Q: What does GGA-PBE give for TaNbO5 (space group P21/m, No. 11) (+1.6% biaxial strain in the (001) plane)?
A: The hole conductivity effective mass (directional harmonic mean) is 2.367 m₀, the strain energy E_s is 4.976 meV/atom and the average in-plane stress (tensile positive) is 3.611 GPa.

Task: estimate the r²SCAN result for SrLaMn3O7 (space group P21, No. 4).
Answer: net magnetization 0.33 μ_B/atom

Task: estimate the MACE-MPA-0 (machine-learned potential) result for Si2GeO6 (space group C2, No. 5) (+0.8% biaxial strain in the (010) plane).
Answer: strain energy E_s 0.623 meV/atom and average in-plane stress (tensile positive) 0.917 GPa

Q: What does r²SCAN give for B20 NiSi (space group P213) (-4.5% uniaxial strain along [111]) (remark: doubtful: the k-mesh, or the interpolation on it, may be too coarse)?
A: The electronic DOS in a window of about ±0.2 eV centered on the Fermi energy is 0.317 states/eV per atom.